Calculations on BaTiO3 crystallized in a perovskite lattice (epitaxial (001) film, in-plane biaxial strain of -1%, monoclinic Cm, pseudocubic a ≤ b) with PBEsol on r2SCAN+rVV10 geometries (remark: not checked against measurements; functionals give different space groups) yield a mean Born effective charge Z*_aa of Ba of 2.77 e, an average Born effective charge of Ba along the b axis of 2.77 e, a mean Ba Born charge Z* parallel to the c axis of 2.85 e, a mean Born effective charge Z*_aa of Ti of 6.63 e, an average Born effective charge of Ti along the b axis of 6.64 e and a mean Ti Born charge Z* parallel to the c axis of 5.62 e.